Computed values

hydroxylated monoclinic HfO2(-111), with 2.3 terminal OH and 2.3 bridging OH per nm², Cl atom (bonded to Si) of intact adsorbed SiCl4, coverage 0.76 per nm²; PBEsol ΔSCF on r2SCAN+rVV10 geometries (remark: its lab check passed, but had no case like this; at best metastable, as a reacted form is lower); Cl 2p3/2 BE (vs. E_vac of the adsorbate-free surface, one-point calibration to experiment) 204.85 eV